Calculated properties

[PBEsol on HSE06 geometries] diamond cubic Si in Fd-3m, B on Si's site next to N on Si's site, charge -1, spin 1/2, about C3v symmetry, nucleus: Si with 4 Si at 2.35 to 2.36 Å, 3.42 Å from the atom with the most spin, mean of 3 alike (remark: sensitive to the k-mesh; the isotropic part lacks core polarization): isotropic hyperfine constant a(²⁹Si) = -36.1 MHz, anisotropic part b of the silicon-29 hyperfine interaction (where A∥ = a + 2b) = -2.20 MHz
[PBEsol on HSE06 geometries] 4H-SiC, O(C)-O(i) complex, 4H polytype, charge +1, spin 1/2, on the hexagonal site of C, about Cs symmetry, nucleus: Si with 3 C at 1.87 to 1.89 Å, with the most spin (remark: this charge is never the stable one; the isotropic part lacks core polarization): isotropic hyperfine constant a(²⁹Si) = -371 MHz, anisotropic part b of the silicon-29 hyperfine interaction (where A∥ = a + 2b) = -51.3 MHz